{"compound": "Ba2SbAs2", "space_group": "P4/mbm", "method": "r2SCAN+rVV10", "interband ε2 at 0.5 eV": 20, "interband ε2 at 0.75 eV": 21, "interband ε2 at 1 eV": 29, "interband ε2 at 1.25 eV": 18, "interband ε2 at 1.5 eV": 15, "interband ε2 at 2 eV": 11}